Simulation summary

Q: What does r2SCAN molecular dynamics give for one impact of a neutral 25 eV He atom on pristine tungsten (100) surface (incident along the normal, on a line that passes 0.42 Å from W at the top and 1.76 Å from W 1.5 Å below the top, slab at 0 K, at the moment of the greatest force on the projectile) (remark: one trajectory, not a mean)?
A: The force on the incident particle is 98.3 eV/Å, the distance r from the incident particle to the nearest W atom is 1.02 Å, the depth of the projectile relative to the highest host atom (positive below, negative above) is -0.88 Å and the projectile kinetic energy is 3.73 eV.

Q: What does r2SCAN give for a molecule of N2 occupying an interstice in an amorphous oxide of Ga and Zn in the atomic ratio 1:2 (charge 0, as an N2 molecule, with N bonded to Zn at 2.50 Å, and N bonded to no metal) (remark: a learned potential made the glass)?
A: The internuclear separation of the bonded N–N pair is 1.093 Å, the highest local vibrational mode frequency of the defect (harmonic, frozen host) is 2412 1/cm and the mean Bader charge on those nitrogen atoms is -0.02 e.

Task: estimate the optB88-vdW//rev-vdW-DF2 result for SiH4(a) + Cl(a) → SiH3(a) + HCl(a) on NiSi2(111) (Si-terminated) (remark: the same calculation in rev-vdW-DF2 missed its lab check; only an estimate, as no saddle converged).
Answer: activation barrier from reactants adsorbed at infinite separation 1.44 eV

Task: estimate the r2SCAN+rVV10 result for the ligand transfer F* + SiHCl(CH3)2 → Cl* + SiHF(CH3)2, which hands Cl to a top Al atom (originally bonded to 5 F) on α-AlF3(01-12) at its fivefold site (1.92 nm² cell) (remark: the ligand ends on another atom).
Answer: ZPE correction to the reaction energy (separated reactants → separated products) -0.01 eV

Task: estimate the r2SCAN result for L21 Ni2ScAl (structure optimized with r2SCAN).
Answer: ballistic conductance per unit area across the (001) plane 0.704 ×10¹⁵ S/m², ballistic conductance per unit area across the (110) plane 0.839 ×10¹⁵ S/m² and ballistic conductance per unit area across the (111) plane 0.924 ×10¹⁵ S/m²

Task: estimate the r2SCAN result for a Ga atom (bonded to 5 O; 3.31 Å from the defect) at interstitial H (charge -1; as H on metal; nearest metals In at 1.9 Å, In at 1.9 Å, Zn at 2.7 Å, In at 3.2 Å and In at 3.3 Å) in amorphous In-Ga-Zn oxide (In:Ga:Zn = 3:2:1) (remark: not checked against measurements; a learned potential made the glass; usually not the lowest form at this charge; without the cell's charged background, about 0.2 eV higher per unit of positive charge; with the core hole its sign may differ).
Answer: Ga 1s binding energy shift without final-state effects, relative to the Ga average in the defect-free film -0.26 eV and Ga 1s binding energy shift without final-state effects, relative to the same atom in the absence of the defect -0.24 eV

Task: estimate the r2SCAN+rVV10 result for Gd-doped polar orthorhombic Hf0.5Zr0.5O2 (Pca2₁) with Gd on 6.25% of cation sites and charge-compensating vacancies on 1.56% of O sites ((111) film with ε_xx = ε_yy = +1% in the film plane, one Hf15Zr15Gd2O63 SQS supercell, homogeneous reversal via space group Pbcm, O atoms traversing the cation planes) (remark: not checked against measurements).
Answer: energy barrier for polarization reversal 149.6 meV per formula unit, end-point energy difference of the switching path (final minus initial) at fixed dopant arrangement 1.1 meV per formula unit, spontaneous polarization P_s (half the switched charge along c) 67.4 μC cm⁻² and P_s (⊥ film plane) 38.8 μC cm⁻²

Q: What does one-shot HSE06 on r2SCAN+rVV10 orbitals and geometries give for a free-standing (10-10) film of 7 cation layers cut from α (corundum, R-3c) Ga2O3 (indexed on a 5.0 × 5.0 × 13.4 Å cell, bare) (remark: not checked against measurements; the k-mesh can miss a band edge)?
A: The ionization energy averaged over both surfaces is 8.06 eV, the χ (mean of both faces) is 4.48 eV and the theoretical band gap E_g (counting any surface states) is 3.59 eV.

Q: What does r2SCAN+rVV10 give for Si incorporated on the In sublattice in indium antimonide-I?
A: The Q_Bader(Si), q = +1 is 0.21 e.

Task: estimate the r2SCAN+rVV10 with HSE06 band edges result for B on In's site in zinc-blende InP (F-43m) (with the pure elements as reservoirs) (remark: not checked against measurements).
Answer: E_form (E_F at midgap) 1.76 eV and lowest-formation-energy charge state at midgap 0.00 e

Task: estimate the rev-vdW-DF2//r2SCAN+rVV10 result for the reaction Hf(NMe2)4 → C8H23HfN4* + H* (by C-H scission; Hf(NMe2)4 = tetrakis(dimethylamido)hafnium) on clean (111) surface of platinum (surface cell area 1.07 nm²) (remark: r2SCAN+rVV10 missed its lab check on barriers; its electronic state is in doubt).
Answer: activation barrier from the adsorbed state 0.72 eV and energy of the transition state with respect to the separated reactants -2.76 eV

Task: estimate the RPBE-D3//r2SCAN+rVV10 result for Si(OEt)4 adsorbed on fluorinated monoclinic HfO2(001), with 7.6 bridging F per nm² (molecular adsorption, coverage 0.95 nm⁻²) (remark: not checked against measurements; one of several forms of this termination; the surface is metastable, as it has a lower form; at best metastable, as a reacted form is lower in r2SCAN+rVV10).
Answer: E_slab+ads − E_slab − E_ads,free -1.26 eV